Computed values

ScRu2Ge2 (I4/mmm, #139), neutral V_Ge, cell size N_atoms = 25 by DFT (r2SCAN) → average outward displacement of the defect's nearest neighbors -0.546 angstrom, maximum change in position of a host atom 1.176 angstrom
TaCl4 (C2/m), neutral Cl vacancy (site 3 of 3), 40-atom cell by r2SCAN+D3(BJ) → average outward displacement of the defect's nearest neighbors 0.350 angstrom, maximum change in position of a host atom 0.354 angstrom
Ti10PtSb5 (I422), neutral Ti vacancy (15-fold site), 32-atom cell by DFT (r2SCAN) → average outward displacement of the defect's nearest neighbors 0.004 angstrom, maximum change in position of a host atom 0.174 angstrom
BaAg3Te3 (R-3, #148), neutral V_Te, cell size N_atoms = 28 by DFT (r2SCAN) → average outward displacement of the defect's nearest neighbors 0.842 angstrom, maximum change in position of a host atom 1.078 angstrom
Ta3Fe (Pm-3n), neutral Ta-on-Fe antisite, 32-atom cell by DFT (r2SCAN) → average outward displacement of the defect's nearest neighbors 0.050 angstrom, maximum change in position of a host atom 0.050 angstrom
Sc3C2Sb (P6_3/mmc, #194), neutral V_C, cell size N_atoms = 36 by DFT (r2SCAN) → average outward displacement of the defect's nearest neighbors 0.133 angstrom, maximum change in position of a host atom 0.154 angstrom
CdFe2O4 (I41/amd), neutral Fe vacancy, 28-atom cell by DFT (r2SCAN) → average outward displacement of the defect's nearest neighbors 0.281 angstrom, maximum change in position of a host atom 0.437 angstrom
K2NiBr5 (I4mm, #107), neutral V_Ni, cell size N_atoms = 32 by DFT (PBEsol) → average outward displacement of the defect's nearest neighbors -0.223 angstrom, maximum change in position of a host atom 2.240 angstrom
Y3Fe4Si4 (I-43m, #217), neutral V_Y, cell size N_atoms = 33 by DFT (r2SCAN) → average outward displacement of the defect's nearest neighbors -0.073 angstrom, maximum change in position of a host atom 0.131 angstrom
MgTiZn6 (P4/mmm), neutral Mg vacancy, 32-atom cell by DFT (r2SCAN) → average outward displacement of the defect's nearest neighbors -0.092 angstrom, maximum change in position of a host atom 0.097 angstrom
In4Al3As4Sb3 (Cm, #8), neutral V_In (next to 3 As and 1 Sb), cell size N_atoms = 42 by DFT (r2SCAN) → average outward displacement of the defect's nearest neighbors -0.679 angstrom, maximum change in position of a host atom 2.466 angstrom
MgRuCoSi (F-43m, #216), neutral Si_Mg, cell size N_atoms = 32 by DFT (r2SCAN) → average outward displacement of the defect's nearest neighbors -0.098 angstrom, maximum change in position of a host atom 0.105 angstrom
Ni4AuAgIn6 (P2/m, #10), neutral Ag_Ni (site 3 of 4), cell size N_atoms = 36 by DFT (r2SCAN) → average outward displacement of the defect's nearest neighbors 0.079 angstrom, maximum change in position of a host atom 0.124 angstrom
TaNb15 (Cmmm, #65), neutral V_Nb (site 3 of 7), cell size N_atoms = 32 by DFT (r2SCAN) → average outward displacement of the defect's nearest neighbors -0.081 angstrom, maximum change in position of a host atom 0.099 angstrom
Ag6ZnSn2 (Immm, #71), neutral Zn_Ag (11-fold site), cell size N_atoms = 27 by DFT (r2SCAN) → average outward displacement of the defect's nearest neighbors -0.017 angstrom, maximum change in position of a host atom 0.053 angstrom
B6N5P (Pmm2, #25), neutral V_B (site 4 of 4), cell size N_atoms = 48 by DFT (r2SCAN) → average outward displacement of the defect's nearest neighbors -0.037 angstrom, maximum change in position of a host atom 0.266 angstrom
Mg3Cd2Zn2O7 (Cm, #8), neutral Cd_Zn (site 2 of 2), cell size N_atoms = 42 by DFT (r2SCAN) → average outward displacement of the defect's nearest neighbors 0.190 angstrom, maximum change in position of a host atom 0.245 angstrom
ScIn6GaN8 (C2/m, #12), neutral V_In (site 2 of 3), cell size N_atoms = 32 by DFT (r2SCAN) → average outward displacement of the defect's nearest neighbors 0.128 angstrom, maximum change in position of a host atom 0.237 angstrom
EuPt2Si2 (Fmmm, #69), neutral Si_Pt, cell size N_atoms = 30 by DFT (PBEsol) → average outward displacement of the defect's nearest neighbors 0.040 angstrom, maximum change in position of a host atom 0.044 angstrom
NbPt6Sn (P4/mmm, #123), neutral V_Pt (next to 4 Nb and 8 Pt), cell size N_atoms = 32 by DFT (r2SCAN) → average outward displacement of the defect's nearest neighbors -0.071 angstrom, maximum change in position of a host atom 0.080 angstrom
ScIn3Ga2N6 (P3m1, #156), neutral Sc_Ga (site 1 of 2), cell size N_atoms = 36 by DFT (r2SCAN) → average outward displacement of the defect's nearest neighbors 0.102 angstrom, maximum change in position of a host atom 0.119 angstrom
TiCoAl (I4mm, #107), neutral V_Al, cell size N_atoms = 27 by DFT (r2SCAN) → average outward displacement of the defect's nearest neighbors 0.007 angstrom, maximum change in position of a host atom 0.109 angstrom
MnCo3B2 (Fmm2, #42), neutral Co_B, cell size N_atoms = 36 by DFT (PBEsol) → average outward displacement of the defect's nearest neighbors 0.091 angstrom, maximum change in position of a host atom 0.144 angstrom
β-BiI (C2/m, #12), neutral V_I (site 1 of 2), cell size N_atoms = 24 by r2SCAN+D3(BJ) → average outward displacement of the defect's nearest neighbors -0.221 angstrom, maximum change in position of a host atom 0.321 angstrom